DFT results

MgAg2GeSe4 (#121) by GW (G0W0 from r2SCAN) -> calculated minimum direct band gap 1.265 eV
Cs3Cd2Cl7 (I4/mmm) by SevenNet-0 (machine-learned potential) -> mean atomic volume 33.2 Å³ per atom
HfRuIBr5 (Cm) by PET-MAD-S 1.6+D3(BJ) (machine-learned potential) -> formation energy -1.28 eV per atom
BeCdGe2As4 (#82) by HSE06 hybrid DFT (remark: without LO-TO splitting) -> highest phonon wavenumber at q = 0 (without LO–TO splitting) 480 1/cm
EuNi3 (#166) by HSE06 hybrid DFT (remark: doubtful: the cells may be in different spin or electronic states, so their differences needn't come from the stated change) -> mean density of states in a window of roughly ±0.2 eV centred on E_F 0.555 states/eV per atom
Sn2V2CGe3 (#25) by HSE06 hybrid DFT (remark: doubtful: the cell isn't fully relaxed) -> mean atomic volume 21.1 Å³ per atom
Li2ZnCdIn2Se6 (#1) by GGA-PBEsol -> mean atomic volume 25.5 Å³ per atom
Zr3Ti2NbN6 (#156) by MACE-MPA-0 (machine-learned potential) -> formation energy -1.60 eV per atom